Calculated properties

[rev-vdW-DF2] CH3CHCH2 adsorbed on Al/Rh-terminated RhAl(110) (remark: this method missed its lab check on binding energies): harmonic free energy of adsorption at 10 Pa (200 °C) = 0.26 eV, harmonic free energy of adsorption at 10 Pa (300 °C) = 0.52 eV, harmonic free energy of adsorption at 10 Pa (400 °C) = 0.77 eV
[harmonic transition-state theory on rev-vdW-DF2] reaction acac* → CH3C(CH)O* + CH3CO* on Si-terminated CoSi2(111), acac: acetylacetonate (remark: this method missed its lab check on barriers): log10 of the forward rate constant in s⁻¹ (200 °C) = 5.1, log10 of the forward rate constant in s⁻¹ (300 °C) = 6.2, log10 of the forward rate constant in s⁻¹ (400 °C) = 7.0, log10 of the backward rate constant in s⁻¹ (300 °C, per site at unit coverages) = 2.4
[HISS] monoclinic hafnium(IV) oxide, titanium-for-hafnium substitution, net spin 1 μB at charge +1 and 0 μB at charge 0: mass-weighted displacement ΔQ between the charge states (+1/0) = 3.15 amu^½ Å, largest displacement of an atom between the charge states (+1/0) = 0.24 Å
[ωB97M-V//ωB97X-D3(BJ)] gaseous Mo(NMe2)2, name: bis(dimethylamido)molybdenum: electronic energy of the triplet relative to the quintet = 0.31 eV